Calculated properties

[ωB97X-D3(BJ)] gaseous Mo(O)MeCl, name: chloro(methyl)oxomolybdenum: Hirshfeld spin population on the methyl ligand = 0.07, Hirshfeld spin population on the Cl atom = 0.07
[ωB97X-D3(BJ)] gaseous SiH2MeCl⁺, doublet, cation of: chloro(methyl)silane: Hirshfeld spin population on the methyl ligand = 0.63, Hirshfeld spin population on the Cl atom = 0.12
[ωB97X-D3(BJ)] gaseous Si(O)MeCl⁻, doublet, anion of: chloro(methyl)oxosilicon: Hirshfeld spin population on the methyl ligand = 0.13, Hirshfeld spin population on the Cl atom = 0.09
[ωB97X-D3(BJ)] gaseous SiHMeCl2⁻, doublet, anion of: dichloro(methyl)silane (remark: the ion is at best metastable): Hirshfeld spin population on the methyl ligand = 0.05, Hirshfeld spin population on each Cl atom = 0.15